DFT results

| compound | system | functional | remark | result |
|---|---|---|---|---|
| gaseous ScCl2I | name: dichloroiodoscandium | r2SCAN-D4//ωB97X-D3(BJ) | not checked against measurements; probably a little low, as the bonds to iodine come out too short | electron affinity (vertical) 1.72 eV; vertical detachment energy of the anion 2.17 eV |
| gaseous SnCl3I | name: trichloroiodotin | PBE0-D3(BJ)//ωB97X-D3(BJ) | not checked against measurements; probably a little low, as the bonds to iodine come out too short | electron affinity (vertical) 1.56 eV; vertical detachment energy of the anion 3.53 eV |
| gaseous FeI2(CO)2 | name: dicarbonyldiiodoiron | B2GP-PLYP-D3(BJ)//ωB97X-D3(BJ) | not checked against measurements; a ground state's spin is unsure; spin-contaminated; probably a little low, as the bonds to iodine come out too short | electron affinity (vertical) 2.14 eV |
| gaseous FeI2(CO)3 | name: tricarbonyldiiodoiron | r2SCAN-D4//ωB97X-D3(BJ) | not checked against measurements; a ground state's spin is unsure; probably a little low, as the bonds to iodine come out too short | electron affinity (vertical) 2.83 eV |
| gaseous TiOI | name: iodooxotitanium | r2SCAN-D4//ωB97X-D3(BJ) | not checked against measurements; not a one-electron transition, so may not be a spectrum's first strong band; probably a little low, as the bonds to iodine come out too short | electron affinity (vertical) 1.56 eV |
| gaseous Co(CO)2(NO)(OH2) | name: aquadicarbonyl(nitrosyl)cobalt | PBE0-D3(BJ)//ωB97X-D3(BJ) | not checked against measurements; not a one-electron transition, so may not be a spectrum's first strong band | electron affinity (vertical) 0.52 eV |
| gaseous CuCl(OH) | name: chloro(hydroxo)copper | B2GP-PLYP-D3(BJ)//ωB97X-D3(BJ) | not checked against measurements; the double hybrid and the other functionals disagree | electron affinity (vertical) 4.04 eV; adiabatic electron affinity (EA_a) 4.10 eV; vertical detachment energy of the anion 4.32 eV |
| gaseous SiFBr | name: bromofluorosilylene | r2SCAN-D4//ωB97X-D3(BJ) | not checked against measurements | electron affinity (vertical) 0.86 eV; adiabatic electron affinity (EA_a) 1.10 eV; vertical detachment energy of the anion 1.30 eV |
| gaseous NiI | name: nickel monoiodide | B2GP-PLYP-D3(BJ)//ωB97X-D3(BJ) | not checked against measurements; probably a little low, as the bonds to iodine come out too short | electron affinity (vertical) 1.32 eV |
| gaseous Fe(CO)3(CNMe) | name: tricarbonyl(methyl isocyanide)iron | ωB97M-V//ωB97X-D3(BJ) | not checked against measurements; a ground state's spin is unsure; spin-contaminated | electron affinity (vertical) 0.62 eV |
| gaseous TiCl2(OtBu) | name: (tert-butoxo)dichlorotitanium | ωB97M-V//ωB97X-D3(BJ) | not checked against measurements; spin-contaminated | electron affinity (vertical) 0.90 eV |
| gaseous FeCl(CO) | name: carbonylchloroiron | ωB97M-V//ωB97X-D3(BJ) | not checked against measurements; spin-contaminated | electron affinity (vertical) 1.23 eV; adiabatic electron affinity (EA_a) 1.42 eV; vertical detachment energy of the anion 1.65 eV |
| gaseous MnF2 | name: manganese difluoride | CCSD(T)//ωB97X-D3(BJ) | not checked against measurements; spin-contaminated | electron affinity (vertical) 0.99 eV; adiabatic electron affinity (EA_a) 1.00 eV; vertical detachment energy of the anion 1.05 eV |
| gaseous RuF6 | name: ruthenium hexafluoride | PBE0-D3(BJ)//ωB97X-D3(BJ) | not checked against measurements | electron affinity (vertical) 6.32 eV; adiabatic electron affinity (EA_a) 6.66 eV; vertical detachment energy of the anion 6.88 eV |
| gaseous TaOI2 | name: diiodooxotantalum | B2GP-PLYP-D3(BJ)//ωB97X-D3(BJ) | not checked against measurements; probably a little low, as the bonds to iodine come out too short | electron affinity (vertical) 1.79 eV |
| gaseous LaCl2I | name: dichloroiodolanthanum | CCSD(T)//ωB97X-D3(BJ) | not checked against measurements; probably a little low, as the bonds to iodine come out too short | electron affinity (vertical) 1.52 eV; vertical detachment energy of the anion 1.72 eV |
| gaseous CoF(OH) | name: fluoro(hydroxo)cobalt | B2GP-PLYP-D3(BJ)//ωB97X-D3(BJ) | not checked against measurements; an electronic state is unsure; spin-contaminated | electron affinity (vertical) 1.32 eV; adiabatic electron affinity (EA_a) 1.42 eV |
| gaseous FeBr2(CO) | name: dibromo(carbonyl)iron | PBE0-D3(BJ)//ωB97X-D3(BJ) | not checked against measurements; the double hybrid and the other functionals disagree | electron affinity (vertical) 1.78 eV |
| gaseous AuI2 | name: gold diiodide | r2SCAN-D4//ωB97X-D3(BJ) | not checked against measurements; includes a large, rough spin-orbit shift; probably a little low, as the bonds to iodine come out too short | electron affinity (vertical) 3.60 eV; vertical detachment energy of the anion 3.71 eV |
| gaseous IF7 | name: iodine heptafluoride | ωB97M-V//ωB97X-D3(BJ) | not checked against measurements; unsure, as CCSD(T) disagrees | electron affinity (vertical) 3.60 eV; adiabatic electron affinity (EA_a) 4.85 eV; vertical detachment energy of the anion 5.66 eV |
| gaseous Ga(acac)2 | name: bis(acetylacetonato)gallium | B2GP-PLYP-D3(BJ)//ωB97X-D3(BJ) | not checked against measurements; spin-contaminated | electron affinity (vertical) 0.56 eV |
| gaseous Si(SiH3)Cl | name: chloro(silyl)silicon | CCSD(T)//ωB97X-D3(BJ) | not checked against measurements | electron affinity (vertical) 1.42 eV; adiabatic electron affinity (EA_a) 1.64 eV; vertical detachment energy of the anion 1.83 eV |
| gaseous RhI | name: rhodium monoiodide | r2SCAN-D4//ωB97X-D3(BJ) | not checked against measurements; probably a little low, as the bonds to iodine come out too short | electron affinity (vertical) 1.67 eV; vertical detachment energy of the anion 1.66 eV |
| gaseous NbI2 | name: niobium diiodide | CCSD(T)//ωB97X-D3(BJ) | not checked against measurements; probably a little low, as the bonds to iodine come out too short | electron affinity (vertical) 1.69 eV; vertical detachment energy of the anion 1.99 eV |
| gaseous MoF2(OH) | name: difluoro(hydroxo)molybdenum | B2GP-PLYP-D3(BJ)//ωB97X-D3(BJ) | not checked against measurements; spin-contaminated | electron affinity (vertical) 0.81 eV |
| gaseous PbI3 | name: lead triiodide | CCSD(T)//ωB97X-D3(BJ) | not checked against measurements; probably a little low, as the bonds to iodine come out too short | electron affinity (vertical) 3.70 eV; vertical detachment energy of the anion 4.32 eV |
| gaseous IrF5 | name: iridium pentafluoride | r2SCAN-D4//ωB97X-D3(BJ) | not checked against measurements | electron affinity (vertical) 3.88 eV; adiabatic electron affinity (EA_a) 4.40 eV; vertical detachment energy of the anion 4.52 eV |
| gaseous HfCl2(NH3) | name: amminedichlorohafnium | B2GP-PLYP-D3(BJ)//ωB97X-D3(BJ) | not checked against measurements; spin-contaminated | electron affinity (vertical) 0.49 eV; adiabatic electron affinity (EA_a) 0.60 eV; vertical detachment energy of the anion 0.76 eV |
| gaseous InI | name: indium monoiodide | ωB97M-V//ωB97X-D3(BJ) | not checked against measurements; probably a little low, as the bonds to iodine come out too short | electron affinity (vertical) 0.51 eV; vertical detachment energy of the anion 0.69 eV |
| gaseous RhOCl2 | name: dichlorooxorhodium | B2GP-PLYP-D3(BJ)//ωB97X-D3(BJ) | not checked against measurements; spin-contaminated | electron affinity (vertical) 2.63 eV; vertical detachment energy of the anion 4.66 eV |
| gaseous NbI3 | name: niobium triiodide | CCSD(T)//ωB97X-D3(BJ) | not checked against measurements; probably a little low, as the bonds to iodine come out too short | electron affinity (vertical) 2.21 eV; vertical detachment energy of the anion 2.59 eV |
| gaseous Ni(CO)3(OH2) | name: aquatricarbonylnickel | ωB97M-V//ωB97X-D3(BJ) | not checked against measurements | electron affinity (vertical) 0.10 eV; AEA (anion consists of loosely bound fragments) 1.08 eV; vertical detachment energy of the anion (weakly bound fragments) 1.40 eV |